- monolayer MoS2 with 2.9 O per nm² adsorbed, removal of one surface atom as MoO3(g), 1.40 nm² slab cell: r2SCAN+rVV10 (remark: not checked against measurements; an upper bound; its electronic state is in doubt; this coverage is unstable against its neighbours, or a lower structure was missed) ΔE_removal at the most favorable site found, with any ligands drawn from the surface 5.25 eV
- initially bare α-Al2O3(0001), after adsorbing 2.9 HBr per nm², removal of one surface atom as AlBr3(g), 1.37 nm² cell: HSE06//r2SCAN+rVV10 (remark: not checked against measurements; an upper bound) ΔE_removal at the most favorable site found, with any ligands drawn from the surface 6.44 eV
- initially clean W(110) after adsorption of 1.2 O atoms per nm², removal of one surface atom as W(g), 0.85 nm² slab cell: r2SCAN+rVV10 (remark: not checked against measurements; an upper bound) ΔE_removal at the most favorable site found, with any ligands drawn from the surface 9.70 eV
- fluorinated ZnO(10-10) (wurtzite, rearranged, with F) + 4.5 adsorbed HF per nm², removal of one surface atom as ZnF2(g), 1.34 nm² slab cell: r2SCAN+rVV10 (remark: not checked against measurements; a rebuilt layer, which a real surface needn't reach; an upper bound) ΔE_removal at the most favorable site found, with any ligands drawn from the surface 3.11 eV
- HBr/InP(110) (2.0 molecules nm⁻² adsorbed on the clean surface), removal of one surface atom as InBr3(g), 1.47 nm² slab cell: HSE06//r2SCAN+rVV10 (remark: not checked against measurements; an upper bound) ΔE_removal at the most favorable site found, with any ligands drawn from the surface 3.18 eV
- initially bare Cu(110), after adsorbing 5.6 Cl per nm², removal of one surface atom as CuCl(g), 0.72 nm² cell: RPBE//r2SCAN+rVV10 (remark: not checked against measurements; an upper bound) ΔE_removal at the most favorable site found, with any ligands drawn from the surface 2.75 eV
- initially clean Al(110) after adsorption of 1.1 O atoms per nm², removal of one surface atom as Al(g), 0.90 nm² slab cell: r2SCAN+rVV10 (remark: not checked against measurements; an upper bound) ΔE_removal at the most favorable site found, with any ligands drawn from the surface 4.24 eV
- initially clean m-ZrO2(-111) with an adsorbed HBr density of 5.3 × 10¹⁴ cm⁻², removal of one surface atom as ZrBr4(g), 1.33 nm² slab cell: RPBE//r2SCAN+rVV10 (remark: not checked against measurements; a rebuilt layer, which a real surface needn't reach; an upper bound) ΔE_removal at the most favorable site found, with any ligands drawn from the surface 2.67 eV
- initially clean Ag(111) after adsorption of 10.4 Cl atoms per nm², removal of one surface atom as Ag(g), 0.86 nm² slab cell: r2SCAN+rVV10 (remark: not checked against measurements; a rebuilt layer, which a real surface needn't reach; an upper bound) ΔE_removal at the most favorable site found, with any ligands drawn from the surface 3.31 eV
- silicon (100) surface, initially bare with p(2×2) buckled dimers, after adsorption of 1.7 × 10¹⁴ HCl molecules/cm², removal of one surface atom as SiCl(g), 1.18 nm² slab cell: r2SCAN+rVV10 (remark: not checked against measurements; an upper bound) ΔE_removal at the most favorable site found, with any ligands drawn from the surface 6.01 eV
- rearranged configuration of the OH-covered amorphous InGaZnO4 surface after exchange of 6.9 OH groups per nm² for F, removal of one surface atom as InF3(g), 1.16 nm² slab cell: RPBE//r2SCAN+rVV10 (remark: not checked against measurements; an upper bound; one patch of a glass that a learned potential made) ΔE_removal at the most favorable site found, with any ligands drawn from the surface 3.06 eV
- initially bare Mo(110), after adsorbing 10.7 Br per nm², removal of one surface atom as MoBr5(g), 0.84 nm² cell: r2SCAN+rVV10 (remark: not checked against measurements; an upper bound) ΔE_removal at the most favorable site found, with any ligands drawn from the surface 5.23 eV
- hydroxylated monoclinic HfO2(-111) with 2.3 terminal and 2.3 bridging OH per nm², after adsorption of 0.8 HCl per nm², removal of one surface atom as H2O(g), 1.31 nm² slab cell: HSE06//r2SCAN+rVV10 (remark: not checked against measurements; an upper bound) ΔE_removal at the most favorable site found, with any ligands drawn from the surface 1.19 eV
- fluorinated (010) face of β-phase Ga2O3 in a rearranged configuration with both terminal and bridging F atoms, after adsorbing 4.4 molecules of HF per square nanometer, removal of one surface atom as GaF3(g), 1.37 nm² slab cell: rev-vdW-DF2//r2SCAN+rVV10 (remark: not checked against measurements; a rebuilt layer, which a real surface needn't reach; an upper bound) ΔE_removal at the most favorable site found, with any ligands drawn from the surface 2.35 eV
- initially bare diamond(100), with symmetric dimers (2×1), after adsorbing 7.9 H per nm², removal of one surface atom as CH(g), 1.01 nm² cell: RPBE//r2SCAN+rVV10 (remark: not checked against measurements; an upper bound; its electronic state is in doubt; r2SCAN+rVV10's magnetism here may be an artefact) ΔE_removal at the most favorable site found, with any ligands drawn from the surface 9.81 eV
- hydroxylated (101) surface of α-cristobalite SiO2, initially with 4.9 single silanol groups nm⁻², after adsorbing 4.9 HF nm⁻², removal of one surface atom as SiF4(g), 1.63 nm² slab cell: HSE06//r2SCAN+rVV10 (remark: not checked against measurements; an upper bound) ΔE_removal at the most favorable site found, with any ligands drawn from the surface 4.58 eV